Computed values

3C-silicon carbide (F-43m, cubic), Al substitutional on C, charge +1, 2 unpaired electrons | r2SCAN (remark: rough, as its electronic state depends on the k-points) | distance between Al and its nearest Si neighbour: 2.19 Å | k_stretch(Al–Si) for the nearest Si: 17.3 eV/Å² | d(Al–Si) for the 2nd–4th nearest Si atoms: 2.26 Å | Al–Si stretching force constant for the 2nd to 4th nearest Si atoms: 10.8 eV/Å²